Computed values

magnesium cadmium zinc selenide (Mg₂CdZnSe₄) (space group P3m1) by BLYP+D3(BJ) -> directionally averaged hole effective mass (harmonic mean) 0.433 m₀, Hill shear modulus 15.54 GPa, polycrystalline Young's modulus (Hill) 42.54 GPa, elastic stiffness coefficient c11 75.74 GPa, elastic stiffness coefficient c12 45.27 GPa
GeSiC2 (space group P-4m2) by LDA -> directionally averaged hole effective mass (harmonic mean) 0.421 m₀